Within HSE06+D3, CO2 (Pnma) is found to have a calculated energy gap of 8.4 eV.
Within GGA-PBEsol, hexagonal C$_{2}$SbSnZr$_{4}$ (P$\bar{6}$m2, No. 187) (at 6 GPa) is found to have a density of electronic states g(E) within roughly 0.2 eV on either side of the Fermi level of 0.440 states/eV per atom.